the reaction HCOOH* → COOH* + H* on Ru(0001) precovered with 11.8 O per nm², 1.02 nm² cell by RPBE//rev-vdW-DF2 (remark: not checked against measurements) => reaction energy (each species adsorbed separately) 0.61 eV
Mo(C6H6)(CO)(a) → Mo(CO)(a) + C6H6(a) on oxygen-precovered molybdenum (110) at 8.0 O nm⁻², supercell area of 1.12 nm² by RPBE//rev-vdW-DF2 (remark: this method puts whole depositions too far uphill; the layer rearranges into a higher form than its reference, and a lower one may exist) => reaction energy (each species adsorbed separately) 1.20 eV